First-principles data

compound & space group & method & electronic permittivity by r2SCAN \\
\hline
CsLaO2 & P63/mmc & r2SCAN & 3.85 \\
hexagonal C$_{3}$CdN$_{3}$NaS$_{3}$ & P6$_{3}$/m, hexagonal & r2SCAN & 2.57 \\
tetragonal F$_{4}$La$_{2}$S$_{2}$Sr & I4/mmm, tetragonal & r2SCAN & 4.16 \\
triclinic SbTe$_{3}$Tl$_{3}$ & P1, triclinic & r2SCAN & 18.39 \\
orthorhombic Br$_{3}$GeLi & Pnma, orthorhombic & r2SCAN & 4.42 \\
orthorhombic CsLaTe$_{3}$Zn & Cmcm, orthorhombic & r2SCAN & 5.83 \\
monoclinic BeF$_{4}$Sr & P2$_{1}$/c, monoclinic & r2SCAN & 2.10 \\
NaSnCl3 & Pnma & r2SCAN & 3.60 \\
phase III KNO$_{3}$ & - & r2SCAN & 2.14 \\
orthorhombic Br$_{3}$CsCu$_{2}$ & Cmcm, orthorhombic & r2SCAN & 3.67 \\
LuScAl2O6 & P-3m1 & r2SCAN & 3.70 \\
monoclinic OSSb$_{2}$Se & C2/m, monoclinic & r2SCAN & 9.08 \\